Calculated properties

Calculations on a Si-for-Hf substitution complexed with a W-for-Hf substitution in monoclinic hafnia (M_tot = 1 μ_B at q = +3, M_tot = 0 μ_B at q = +2) with HISS (remark: the same atoms are lower as another defect) yield an offset ΔQ of the potential energy curve minima for charge states +3 and +2 of 3.50 amu^½ Å and a maximum ionic displacement between the +3 and +2 charge states of 0.19 Å.
With HSE06 hybrid DFT, we obtain for a B-for-Ga substitution complexed with a Li-for-Ga substitution in GaN (gallium(III) nitride) (total magnetization (μB): 1 for q = +1, 0 for q = 0, metastable minimum for q = +1) (remark: the same atoms are lower as another defect) an offset ΔQ of the potential energy curve minima for charge states +1 and 0 of 1.76 amu^½ Å and a maximum ionic displacement between the +1 and 0 charge states of 0.20 Å.
With DD-r2SCAN, we obtain for In on Si's site next to In on Si's site in diamond cubic Si (Fd-3m) (net spin 0 μB at charge 0 and 1 μB at charge -1) an offset ΔQ of the potential energy curve minima for charge states 0 and -1 of 2.03 amu^½ Å and a maximum ionic displacement between the 0 and -1 charge states of 0.12 Å.
Calculations on a native C interstitial complexed with a native C interstitial in 4H-silicon carbide (M_tot = 0 μ_B at q = +2, M_tot = 1 μ_B at q = +1) with r2SCAN meta-GGA yield an offset ΔQ of the potential energy curve minima for charge states +2 and +1 of 0.71 amu^½ Å and a maximum ionic displacement between the +2 and +1 charge states of 0.09 Å.
With HSE06 hybrid DFT, we obtain for a S-for-O substitution complexed with a vacant O site in monoclinic gallium(III) oxide (O sites with 3 Ga ligands, mean bond length 1.91 Å, and 3 Ga ligands, mean bond length 1.87 Å, net spin moment 1 μB when the charge is +1 and 0 μB when it is 0, metastable geometry at charge +1) (remark: one charge is never the lowest (negative U)) an offset ΔQ of the potential energy curve minima for charge states +1 and 0 of 3.46 amu^½ Å and a maximum ionic displacement between the +1 and 0 charge states of 0.28 Å.
With HISS, we obtain for interstitial H in θ-Al2O3 (C2/m) (net spin 1 μB at charge 0 and 0 μB at charge -1) (remark: one charge is never the lowest (negative U)) an offset ΔQ of the potential energy curve minima for charge states 0 and -1 of 1.73 amu^½ Å and a maximum ionic displacement between the 0 and -1 charge states of 0.38 Å.
Calculations on a Pb-for-Zr substitution in monoclinic zirconium dioxide (P21/c) (M_tot = 1 μ_B at q = +1, M_tot = 0 μ_B at q = 0) with HISS yield an offset ΔQ of the potential energy curve minima for charge states +1 and 0 of 2.85 amu^½ Å and a maximum ionic displacement between the +1 and 0 charge states of 0.16 Å.
With HISS, we obtain for an Ir-for-Al substitution in AlN (aluminum nitride) (total magnetization (μB): 2 for q = -2, 1 for q = -3, metastable minimum for q = -3) an offset ΔQ of the potential energy curve minima for charge states -2 and -3 of 3.77 amu^½ Å and a maximum ionic displacement between the -2 and -3 charge states of 0.24 Å.
With HSE06 hybrid DFT, we obtain for a Sn-for-La substitution in hexagonal lanthana (P-3m1) (M_tot = 1 μ_B at q = -2, M_tot = 0 μ_B at q = -3) (remark: one charge is never the lowest (negative U); the same atoms are lower as another defect) an offset ΔQ of the potential energy curve minima for charge states -2 and -3 of 4.12 amu^½ Å and a maximum ionic displacement between the -2 and -3 charge states of 0.24 Å.